Calculated properties

MS2 gives a (11-20)-oriented surface of ordered Mg0.5Cd0.5S0.5Se0.5 [No. 156] (film 6.2 angstroms in thickness) (remark: doubtful: it includes the strain energy of another functional's geometry) a surface energy per unit area of 0.45 J m⁻². GGA-PBEsol predicts that a (11-20)-oriented surface of wurtzite Si0.5Ge0.5 [No. 186] (d_slab = 3.9 Å, hydrogen termination) has a distance between the slab's top and bottom atomic planes, not counting H of 1.918 Å and a minimum pair distance r_min (H atoms omitted) of 2.382 Å. HSE predicts that a (1 1 0)-oriented surface of ThPdSn [No. 216] (film 14.2 angstroms in thickness) has an IP of 3.61 eV. GGA-PBE gives Au3Ga3Sb2 [Pmm2] a formation energy from the elements of -0.06 eV atom⁻¹. SCAN gives a sheet of SnGeS4 an IP of 6.77 eV. MACE-MPA-0+D3(BJ) (machine-learned potential) gives AsP [No. 160] (remark: doubtful: it relaxed to a cell whose proportions differ from the given one's by over 8%) a formation energy from the elements of 0.06 eV atom⁻¹. PET-OMAD-S (machine-learned potential) predicts that Sb(Sn) (site 2 of 2) in ordered Si0.5Ge0.25Sn0.25 [No. 156] (1-in-8 replacement) has a substitutional energy of 0.31 eV. DFT-LDA predicts that Cd(Li) (next to 4 Bi and 4 Li) in cubic Li3Bi [No. 225] (1-in-24 replacement) (remark: doubtful: it includes the strain energy of another functional's geometry) has a substitutional energy of 1.54 eV.